DFT results

Compound; Case; Method; Remark; Result
interstitial H near the interface of amorphous SiO2 on monolayer MoS2; 0.4 Å into the monolayer MoS2 from interface 2, bonded to 1 O at charge +1, bonded to 1 S at charge -1; HSE06+D3(BJ); one site in one model; "net spin moment (charge state -1) 0.00 μB; length of the H atom's shortest bond, to S (charge state -1) 1.393 Å; intrinsic atomic orbital (IAO) charge of the H atom (charge state -1) 0.02 e"
Si vacancy near the HfO2/Si(001) interface; 8.5 Å into the Si from interface 2, the lower (001) face of Si against HfO2, at a site bonded to 4 Si; HSE06; one site in one model; "net spin moment (charge state +2) 0.00 μB; shortest distance across the vacancy, Si-Si (charge state +2) 3.71 Å"